Calculations on ordered TiTa0.5Nb0.5Al5Hg (#25) (small pair separation) with DFT-HSE06 yield a near-Fermi-level density of states (DOS, window half-width ≈ 0.4 eV) of 0.376 states/eV per atom.
Calculations on a neutral vacancy on the Zn sublattice in Mg-Y-Pd-Zn compound Mg2YPd4Zn (#166) (simulation box of 32 atoms) with AM05 yield a near-Fermi-level density of states (DOS, window half-width ≈ 0.4 eV) of 0.426 states/eV per atom.
Calculations on a Zn atom occupying an Al lattice site (site 1 of 2) in Ti-Co-Al compound TiCoAl (#194) (1 of 12 replaced) with DFT (LDA) (remark: doubtful: the average over energy may be far from the value at the Fermi level itself, and can even change the other way) yield a near-Fermi-level density of states (DOS, window half-width ≈ 0.4 eV) of 0.427 states/eV per atom.
Calculations on the Ni-Au-Ag-In compound NiAuAgIn2 (#156) with DFT-PBEsol yield a near-Fermi-level density of states (DOS, window half-width ≈ 0.4 eV) of 0.476 states/eV per atom.